Simulation summary

At the ωB97X-D3(BJ) level, the transition state for conversion of Ga(CH3)(NH2)2 and NH3 into Ga(NH2)3 and CH4 by homogeneous vapor-phase protonolysis (singlet path) shows a length of the Ga-C bond being cleaved of 2.27 angstrom, a Mayer bond order for the Ga-C bond being cleaved of 0.52, a length of the H-N bond being cleaved of 1.32 angstrom, a Mayer bond order for the H-N bond being cleaved of 0.40, a bond-forming Ga···N distance of 1.98 angstrom and a MBO of the forming Ga–N bond of 0.69.